{"compound": "L12 MnNi3", "space_group": "Pm-3m, No. 221", "method": "DFT-PBEsol", "largest spin moment on one atom [μB]": 3.049, "measured": "ordered moment 3.2 μB (for Mn, ordered alloy)"}
{"compound": "cubic TlCl", "space_group": "Fm-3m, No. 225", "system": "(001) face, 12.7 Å thick layer", "method": "DFT (LDA)", "computed smallest direct gap [eV]": 2.832, "measured": "bulk TlCl (Pm-3m): smallest direct gap 3.42 eV"}
{"compound": "tetragonal TiNb2Ga2", "space_group": "P4/mbm, No. 127", "system": "Zr_Ti center, sublattice concentration 1/6", "method": "DFT-r2SCAN", "substitution energy [eV]": -0.07}
{"compound": "tetragonal Mg4ZnIn5", "space_group": "P4/mmm, No. 123", "method": "r2SCAN+SOC", "computed band gap [eV]": 0.00}
{"compound": "tetragonal YbRu2Si2", "space_group": "I4/mmm, No. 139", "method": "HSEsol", "density of states within about 0.2 eV of the Fermi level [states/eV per atom]": 0.275}
{"compound": "alpha-ZrSi", "space_group": "Pnma", "system": "(110) surface, 8.3 Å film", "method": "HSE03", "remark": "doubtful: it includes the strain energy of another functional's geometry", "surface energy [J/m²]": 1.93}
{"compound": "orthorhombic ScGe", "space_group": "Cmcm, No. 63", "system": "As_Ge center, 12.5% As doping", "method": "DFT-r2SCAN", "lattice constant a [Å]": 3.953, "lattice constant b [Å]": 10.12, "lattice constant c [Å]": 3.812, "mean distance from the doped site to its 9 nearest neighbours [Å]": 2.822, "change in volume per atom [%]": 0.073}
{"compound": "orthorhombic TiMoSi", "space_group": "Pnma, No. 62", "system": "neutral Mo_Ti center, cell size N_atoms = 24", "method": "vdW-DF-C09", "density of states within about 0.4 eV of the Fermi level [states/eV per atom]": 0.601}
{"compound": "tetragonal Ti3Pt2Ga", "space_group": "P4/mmm, No. 123", "system": "Ge_Ga center, sublattice concentration 1/4", "method": "r2SCAN+rVV10+SOC", "remark": "doubtful: it includes the strain energy of another functional's geometry", "substitution energy [eV]": -0.03}
{"compound": "orthorhombic H2HgNCl", "space_group": "Pmma, No. 51", "method": "HSE06+D3", "bulk modulus [GPa]": 35}
{"compound": "VAl12", "space_group": "Im-3", "system": "(001) surface, 7.5 Å film", "method": "PBEsol+DMFT", "largest lasting moment of a d shell in the paramagnet [μB]": 0.903, "largest instantaneous moment of a d shell [μB]": 2.124, "mass enhancement of the quasiparticles": 1.364}
{"compound": "rhombohedral Mg8Ag6Sn", "space_group": "R-3, No. 148", "method": "DFT-PBEsol", "remark": "without LO-TO splitting", "top optical phonon [cm⁻¹]": 274}
{"compound": "tetragonal K2TiNbO6", "space_group": "P4mm, No. 99", "method": "DFT-PBEsol", "density of states within about 0.4 eV of the Fermi level [states/eV per atom]": 0.467, "spin polarisation near the Fermi level [%]": -12.20, "largest spin moment on one atom [μB]": 0.098}
{"compound": "γ-InSe", "space_group": "R3m, No. 160", "system": "Sr_In center (site 1 of 2), sublattice concentration 1/14", "method": "MACE-MPA-0+D3(BJ) (machine-learned potential)", "substitution energy [eV]": -1.69}
{"compound": "D022 TiAl3", "space_group": "I4/mmm", "method": "optPBE-vdW", "density of states within about 0.4 eV of the Fermi level [states/eV per atom]": 0.462}
{"compound": "tetragonal La2Ag3InAl4", "space_group": "P-4m2, No. 115", "system": "Li_Ag center (5-fold site), sublattice concentration 1/12", "method": "DFT-HSE06", "density of states within about 0.4 eV of the Fermi level [states/eV per atom]": 0.386}
{"compound": "cubic Mg2C", "space_group": "Fm-3m, No. 225", "system": "Mn_Mg center, sublattice concentration 1/32", "method": "PET-OMat-S (machine-learned potential)", "substitution energy [eV]": 0.79}
{"compound": "Ga5P4As", "space_group": "I-4m2", "method": "DFT-PBEsol", "remark": "without LO-TO splitting", "top optical phonon [cm⁻¹]": 378}
{"compound": "orthorhombic GdSn2", "space_group": "Cmcm, No. 63", "method": "DFT-r2SCAN", "energy of formation [eV per atom]": -0.61}
{"compound": "tetragonal Ir2CoZn", "space_group": "I-4m2, No. 119", "system": "(100) face, 7.4 Å thick layer", "method": "DFT-r2SCAN", "work function [eV]": 4.95}
{"compound": "orthorhombic MgCu2SiS2Se2", "space_group": "Fmm2, No. 42", "system": "(110) face, 8.3 Å thick layer", "method": "DFT-PBEsol", "ionization potential [eV]": 5.34}
{"compound": "tetragonal Pt4Co", "space_group": "I4/m, No. 87", "method": "DFT-r2SCAN", "computed band gap [eV]": 0.00}
{"compound": "orthorhombic Ga2BiSbO8", "space_group": "Cmmm, No. 65", "system": "(010) face, 10.0 Å thick layer", "method": "SevenNet-0 (machine-learned potential)", "surface energy [J/m²]": 0.34}
{"compound": "monoclinic Y3CoTe", "space_group": "P2_1/m, No. 11", "method": "PET-OMat-S (machine-learned potential)", "volume [Å³ per atom]": 25.9}